## Mg3Y3IrCuZn in P3, neutral Mg-site vacancy (V_Mg), 27-atom cell, μ_i = μ_i(pure element)
r2SCAN results
E_form: 1.58 eV

## InGa2BAs4 in R3m, (11-20) surface, 9.8 Å film
HSE03 results
conduction band minimum below the vacuum level: 4.06 eV

## Hf5Te4 in I4/m, (101) face, film 14.1 angstroms in thickness
PBEsol results
E_vac − E_F: 3.71 eV

## Ti3InN in R-3m, Bi atom occupying a Ti lattice site (Bi_Ti), on 1 of 21 sublattice sites
r2SCAN results
a-axis lattice constant: 6.055 Å
lattice parameter c: 7.302 Å
mean dopant–neighbour distance over the 2 closest atoms: 2.683 Å
ΔV/V (per-atom volumes): 2.999 %

## LaAuS2 in C2/m, (010) face, film 9.2 angstroms in thickness
HSE06 results
VBM depth below vacuum: 5.80 eV

## Pd3In in Pm-3m, Ge atom occupying an In lattice site (Ge_In), on 1 of 8 sublattice sites
HSE06 results
DOS within ~0.4 eV of E_F: 0.523 states/eV per atom

## Pb2SeTe in Pmmn, neutral Te antisite on the Se site (Te_Se), 32-atom cell, μ_i = μ_i(pure element)
LDA results
remark: doubtful: it includes the strain energy of another functional's geometry
E_form: 0.30 eV

## β-lithium orthotantalate in C2/c, Ge atom occupying a Ta lattice site (Ge_Ta), on 1 of 4 sublattice sites
DD-r2SCANH results
calculated E_gap (HOMO-LUMO): 3.598 eV
cell spin magnetic moment: 1 μ_B
maximum local spin moment: 0.482 μ_B

## Ag2BrI in P6_3mc, two-dimensional crystal, 3 ML
LDA results
remark: doubtful
conduction band minimum below the vacuum level: 5.46 eV

## γ-MnO2 in C2/m
r2SCAN+rVV10 results
remark: not the ground state
net spin moment: 1.00 μB/atom

## AgSnMnTe3, (001)-oriented film, about 9 Å thick, orientation given in the ordered crystal's axes, with selenium in place of the outermost tellurium
PBEsol results
net spin moment: 0.67 μB/atom

## LaCuIn3 in I4mm, (100) face, film 4.5 angstroms in thickness
WC results
remark: doubtful
DOS within ~0.2 eV of E_F: 0.654 states/eV per atom